DFT results

- H-terminated Si(110) (one H per top Si atom) with 0.8 HF per nm² adsorbed, 1.25 nm² supercell: r2SCAN+rVV10 (remark: a rebuilt layer, which a real surface needn't reach; from a provisional projection) ICOHP(H-Si), mean for added H bonded to 1 Si -5.95 eV, ⟨ICOBI⟩(H–Si), added H, CN_Si = 1 0.87
- amorphous TiO2 with 4.1 OH/nm², reaction O-H* + HfCl4 → O-HfCl3* + HCl at a full inhibitor layer of acetylacetone (enol) (bound by Hacac + OH* → C5H7O2* + H2O; 2.0 per nm²), surface cell area 1.46 nm²: HSE06-D3(BJ)//r2SCAN+rVV10 (remark: not checked against measurements; one patch of a glass that a learned potential made) ETS relative to the separated reactants -1.44 eV, activation barrier from the adsorbed state 0.74 eV, inhibitor-induced shift in transition-state energy (inhibited minus uninhibited surface, each at its best site) 0.23 eV, reaction energy to the adsorbed products, relative to the separated reactants -1.77 eV, reaction energy from the separated reactants to the separated products -1.29 eV
- Sn-substituted perovskite SrTiO3 (3 Sn on Ti sites per 8 formula units), single SQS, zero stress, space group P1: r2SCAN+rVV10 (remark: not checked against measurements) ECN of Sn 6, maximum Sn displacement from the ideal position 0.02 Å, average bond length at the Ti sites 1.955 Å, d_min of Ti bonds 1.884 Å, ECN of Ti 5.8, maximum Ti displacement from the ideal position 0.09 Å
- MoF6 adsorbed on H-terminated 4H-SiC(0001), with one H on each top Si atom, molecularly adsorbed at 1.02 per nm²: r2SCAN+rVV10 (remark: the gap nearly closes, so it's sensitive to the cell and method) net Bader charge of the adsorbate -0.07 e, ΔE_vac on adsorption 0.13 eV
- SiO2 with an amorphous structure, one CH4 molecule, bottleneck geometry for a single cell: centre to nearest atom of the empty glass 2.59 Å, ring composition 9 Si and 9 O, shortest guest–glass separation H···O 2.31 Å: rev-vdW-DF2 on r2SCAN+rVV10 geometries (remark: not checked against measurements; a learned potential made the glass) ETS − E_gas for permeation (TS: highest point of the easiest path through the glass, gas: free-gas reference state) 0.32 eV, diffusion energy barrier ΔE_diff (top of the easiest pathway through the glass, with the lowest-energy site as zero) 0.62 eV
- isolated system of one neutral oxygen atom and one neutral chlorine atom, lowest-energy electronic solution found, classical scattering integral over the repulsive part of the pair potential, energy as ECM: scalar-relativistic r2SCAN (remark: not checked against measurements) elastic momentum-transfer cross section Qm at 100 eV 2.01 Å², elastic momentum-transfer cross section Qm at 300 eV 1.20 Å², elastic momentum-transfer cross section Qm at 1000 eV 0.505 Å², elastic momentum-transfer cross section Qm at 3000 eV 0.200 Å²
- amorphous multicomponent oxide with In, Ga and Zn cations in a mole ratio of 2:1:2, Zn atom (bonded to 4 O; 3.47 Å from the defect) at interstitial H (charge -1; as H on metal; nearest metals Zn at 1.6 Å, Zn at 1.7 Å, Ga at 2.8 Å, Zn at 3.3 Å and Ga at 3.3 Å): HSE06 on r2SCAN geometries (remark: such values missed their lab check; a learned potential made the glass; usually not the lowest form at this charge) ⁶⁷Zn C_Q 22.5 MHz
- solid Hf(C8H8F3)2Cl2 (C8H8F3 has SMILES FC(F)(F)CC[c-]1cccc1), molecular crystal, sp. gr. C2/c, Z(primitive) = 2, assumed isotypic with the Zr analogue: PBE0-D4//rev-vdW-DF2 (remark: the same calculation in rev-vdW-DF2 missed its lab check on differences between like compounds) static energy of sublimation ΔE_sub, phonons and molecular vibrations excluded 137.0 kJ mol⁻¹, enthalpy of sublimation at 298 K, estimated as the static sublimation energy minus 2RT 132.0 kJ mol⁻¹, D4 term of the sublimation energy excluding zero-point and thermal effects 115.5 kJ mol⁻¹